First-principles data

Na3F2Cl [#15]
functional: r2SCAN
total energy with respect to the Immm-ordered phase: -1.638 meV per atom

TiV3O8 [Cmmm]
functional: r2SCAN
remark: doubtful: it includes the strain energy of another functional's geometry
total energy with respect to the Immm-ordered phase: -0.898 meV per atom

Hf3SiO8 [#65], Pmmn atomic arrangement
functional: r2SCAN
total energy with respect to the Immm-ordered phase: -5.701 meV per atom

Sn3GeO8 [Pmm2]
functional: BLYP+D3
remark: doubtful: it includes the strain energy of another functional's geometry
total energy with respect to the Immm-ordered phase: 7.241 meV per atom

SnGeSi2O8 [#47]
functional: HSE06
remark: doubtful: it includes the strain energy of another functional's geometry
total energy with respect to the Immm-ordered phase: 16.57 meV per atom

Sn3SiO8 [#65]
functional: WC
remark: doubtful: it includes the strain energy of another functional's geometry
total energy with respect to the Immm-ordered phase: -16.17 meV per atom

Hf3TiO8 [#25]
functional: HSE06
remark: doubtful: it includes the strain energy of another functional's geometry
total energy with respect to the Immm-ordered phase: 3.657 meV per atom

Li2PdO2 [C2]
functional: HSE06+D3(BJ)
remark: doubtful: it includes the strain energy of another functional's geometry
total energy with respect to the Immm-ordered phase: 153.2 meV per atom

GeSi3O8 [Pmmm]
functional: PBEsol
total energy with respect to the Immm-ordered phase: 7.859 meV per atom

Y2InN3 [#15]
functional: MACE-MPA-0+D3(BJ) (machine-learned potential)
total energy with respect to the Immm-ordered phase: -5.107 meV per atom

Sc2InN3 [#12]
functional: optB88-vdW
remark: doubtful: it includes the strain energy of another functional's geometry
total energy with respect to the Immm-ordered phase: -4.049 meV per atom

Mn2ZnS3 [#12], C2/m atomic arrangement
functional: optB88-vdW
remark: not the ground state; doubtful: it includes the strain energy of another functional's geometry
total energy with respect to the Immm-ordered phase: -2.073 meV per atom

YSc2N3 [#15]
functional: PBE+rVV10L
remark: doubtful: it includes the strain energy of another functional's geometry
total energy with respect to the Immm-ordered phase: -0.146 meV per atom

HfSnSi2O8 [Cmmm]
functional: PBEsol
total energy with respect to the Immm-ordered phase: 0.740 meV per atom

Ge3SiO8 [#47]
functional: MACE-MPA-0 (machine-learned potential)
total energy with respect to the Immm-ordered phase: 10.71 meV per atom

TaNb2C3 [#12], C2/m atomic arrangement
functional: PW91
remark: doubtful: it includes the strain energy of another functional's geometry
total energy with respect to the Immm-ordered phase: 0.352 meV per atom

Sc2AlN3 [#12]
functional: PBEsol
remark: doubtful: it includes the strain energy of another functional's geometry
total energy with respect to the Immm-ordered phase: -8.888 meV per atom

Ti2VCN2 [#12], C2/m atomic arrangement
functional: LDA (VWN)
remark: doubtful: it includes the strain energy of another functional's geometry
total energy with respect to the Immm-ordered phase: -1.344 meV per atom

SnSi3O8 [#65]
functional: r2SCAN
total energy with respect to the Immm-ordered phase: -13.39 meV per atom

HfTi2N3 [#12], C2/m atomic arrangement
functional: PBEsol
remark: doubtful: it includes the strain energy of another functional's geometry
total energy with respect to the Immm-ordered phase: -1.273 meV per atom

TiSnSi2O8 [#44]
functional: HSEsol
remark: doubtful: it includes the strain energy of another functional's geometry
total energy with respect to the Immm-ordered phase: -2.185 meV per atom